Q: What does HSE06 hybrid DFT give for SrSbS4 (space group P-1) (+3% biaxial strain in the (001) plane, other dimensions held)?
A: The computed band-gap energy is 1.93 eV.

Task: estimate the DFT-LDA result for a two-dimensional crystal of SnGeBi4Se8.
Answer: computed band-gap energy 0.00 eV

Task: estimate the HSE06 hybrid DFT result for Ga3PAsSb (space group P3m1) (ordering with P3m1 symmetry, 17% of pairs unlike).
Answer: computed band-gap energy 0.19 eV

Q: What does PBEsol+SOC give for Ni2CoTaO6 (space group R3)?
A: The computed band-gap energy is 0.00 eV.

Q: What does HSE06 hybrid DFT give for CaPdP (space group P63/mmc) (on the lattice of SrPdP)?
A: The computed band-gap energy is 0.00 eV.

Q: What does vdW-DF give for In2Au4BiSb (space group Amm2) (+1.6% uniaxial strain along [010])?
A: The computed band-gap energy is 0.00 eV.

Q: What does r2SCAN meta-GGA give for Co2In2Cu (space group R3m) (fixed Co2Ag2Cu cell) (remark: doubtful: the cell isn't fully relaxed)?
A: The computed band-gap energy is 0.00 eV.

Q: What does HSE06 hybrid DFT give for Zn4NiAuGa2 (space group P4/mmm)?
A: The computed band-gap energy is 0.00 eV.